Simulation summary

Q: What does r²SCAN give for Zr4Mn [I4/m, #87]?
A: The density of states within about 0.2 eV of the Fermi level is 0.970 states/eV per atom.

Q: What does HSE06 give for the (110) LaSc5Zn4 surface [P4/mmm, #123] (4.7 Å thick)?
A: The density of states within about 0.2 eV of the Fermi level is 0.877 states/eV per atom.

Task: estimate the GGA-PBEsol result for the (001) surface of Hf5TaRu6 [Immm] (20.3 Å film).
Answer: density of states within about 0.2 eV of the Fermi level 0.444 states/eV per atom

Q: What does GGA-PBEsol give for the (111) surface of Mn3Ir [Pm-3m] (8.2 Å film) (remark: doubtful)?
A: The density of states within about 0.2 eV of the Fermi level is 1.205 states/eV per atom and the spin polarisation near the Fermi level is -1.34 %.

Q: What does HISS give for Mg5Y [P4/mmm] (remark: doubtful)?
A: The density of states within about 0.2 eV of the Fermi level is 0.340 states/eV per atom.

Task: estimate the HSE06 result for the (100) MnFe3 surface [I4/mmm, #139] (6.9 Å thick).
Answer: density of states within about 0.2 eV of the Fermi level 0.343 states/eV per atom, spin polarisation near the Fermi level -35.13 % and largest spin moment on one atom 4.031 μB

Q: What does vdW-DF2 give for the (100) ZrRu2Si2 surface [I4/mmm, #139] (4.1 Å thick)?
A: The density of states within about 0.2 eV of the Fermi level is 1.122 states/eV per atom.

Q: What does r²SCAN give for a thin film exposing the (110) face of LaIn (t ≈ 14 Å, outermost In atoms replaced with Ag)?
A: The density of states within about 0.2 eV of the Fermi level is 0.624 states/eV per atom.

Task: estimate the WC result for the (110) L21 ScCu2Ga surface (4.3 Å thick).
Answer: density of states within about 0.2 eV of the Fermi level 0.513 states/eV per atom

Q: What does rMGGAC give for a thin film exposing the (001) face of Cr2TeO6 (t ≈ 9 Å, outermost O atoms replaced with Se) (remark: doubtful)?
A: The density of states within about 0.2 eV of the Fermi level is 0.298 states/eV per atom, the spin polarisation near the Fermi level is 9.32 % and the largest spin moment on one atom is 2.876 μB.

Task: estimate the HSEsol result for a sheet of Hf2TaSe6 [R-3] (1 layer) (remark: doubtful).
Answer: density of states within about 0.2 eV of the Fermi level 0.359 states/eV per atom

Task: estimate the r2SCAN+SOC result for the (101) Sc2Cu2Bi surface [P4/mbm, #127] (8.4 Å thick).
Answer: density of states within about 0.2 eV of the Fermi level 0.597 states/eV per atom

Q: What does LDA give for the (10-10) rhombohedral Ni3Se2 surface [R32, #155] (6.9 Å thick)?
A: The density of states within about 0.2 eV of the Fermi level is 0.830 states/eV per atom.

Task: estimate the AM05 result for the (010) TiNb2Mo3 surface [Amm2, #38] (6.8 Å thick).
Answer: density of states within about 0.2 eV of the Fermi level 1.299 states/eV per atom

Q: What does GGA-PBEsol give for the (110) LaYInGa surface [F-43m, #216] (10.5 Å thick)?
A: The density of states within about 0.2 eV of the Fermi level is 0.733 states/eV per atom.

Task: estimate the TM result for the (111) L12 Pt3In surface [Pm-3m, #221] (4.6 Å thick) (remark: doubtful).
Answer: density of states within about 0.2 eV of the Fermi level 1.041 states/eV per atom

Task: estimate the PBEsol+D3(BJ) result for the (10-10) surface of Ga3Bi [P63/mmc] (5.7 Å film) (remark: doubtful).
Answer: density of states within about 0.2 eV of the Fermi level 0.425 states/eV per atom

Task: estimate the LDA result for the (100) surface of Co3Si [Pmmn] (5.9 Å film).
Answer: density of states within about 0.2 eV of the Fermi level 1.162 states/eV per atom, spin polarisation near the Fermi level -50.76 % and largest spin moment on one atom 1.251 μB

Task: estimate the r2SCAN+SOC result for MgRhPdZn [F-43m, #216].
Answer: density of states within about 0.2 eV of the Fermi level 0.294 states/eV per atom and mean Fermi velocity 6.826 10⁵ m/s

Task: estimate the HSE06 result for the (001) Ti5Co6Ni surface [Immm, #71] (5.9 Å thick).
Answer: density of states within about 0.2 eV of the Fermi level 0.719 states/eV per atom

Q: What does HSE06 give for the (110) Sc4Zr surface [I4/m, #87] (15.2 Å thick)?
A: The density of states within about 0.2 eV of the Fermi level is 0.922 states/eV per atom.

Q: What does HSE06 give for MAX-phase Ti2AlN?
A: The density of states within about 0.2 eV of the Fermi level is 0.354 states/eV per atom.

Q: What does GGA-PBEsol give for the (10-10) WCo surface [R-3m, #166] (5.4 Å thick)?
A: The density of states within about 0.2 eV of the Fermi level is 1.176 states/eV per atom, the spin polarisation near the Fermi level is -14.15 % and the largest spin moment on one atom is 0.907 μB.

Q: What does PBEsol+D4 give for the (001) surface of NpS [Fm-3m] (5.4 Å film)?
A: The density of states within about 0.2 eV of the Fermi level is 3.898 states/eV per atom, the spin polarisation near the Fermi level is 85.92 % and the largest spin moment on one atom is 3.438 μB.

Task: estimate the LDA result for Sc2IrCo [Fm-3m, #225].
Answer: density of states within about 0.2 eV of the Fermi level 0.424 states/eV per atom, mean Fermi velocity 3.909 10⁵ m/s, spin polarisation near the Fermi level 14.25 % and largest spin moment on one atom 0.201 μB

Task: estimate the GGA-PBEsol result for the (001) LaIrIn2 surface [Cmcm, #63] (12.2 Å thick).
Answer: density of states within about 0.2 eV of the Fermi level 0.637 states/eV per atom

Q: What does GGA-PBEsol give for Nb5W2 [I4/mmm, #139]?
A: The density of states within about 0.2 eV of the Fermi level is 0.917 states/eV per atom, the shear modulus (Hill average) is 59.18 GPa, the Young's modulus (Hill average) is 162.7 GPa, the elastic constant C11 is 337.9 GPa, the elastic constant C12 is 164.6 GPa and the elastic constant C13 is 155.4 GPa.

Task: estimate the HISS result for the (110) Ag8In3 surface [C2/m, #12] (11.2 Å thick).
Answer: density of states within about 0.2 eV of the Fermi level 0.244 states/eV per atom

Q: What does r²SCAN give for the (100) IrCo7Ni2 surface [C2/m, #12] (12.5 Å thick)?
A: The density of states within about 0.2 eV of the Fermi level is 1.008 states/eV per atom, the spin polarisation near the Fermi level is -63.75 % and the largest spin moment on one atom is 2.027 μB.

Q: What does vdW-DF-C09 give for the (10-10) YScIr surface [P-62m, #189] (18.3 Å thick)?
A: The density of states within about 0.2 eV of the Fermi level is 1.094 states/eV per atom.

Task: estimate the HSE06 result for a thin film exposing the (110) face of CuAu5Sn4 (t ≈ 12 Å, outermost Sn atoms replaced with Si).
Answer: density of states within about 0.2 eV of the Fermi level 0.358 states/eV per atom

Task: estimate the HSE06 result for the (001) surface of Ta6WMo5 [Immm] (20.3 Å film).
Answer: density of states within about 0.2 eV of the Fermi level 0.602 states/eV per atom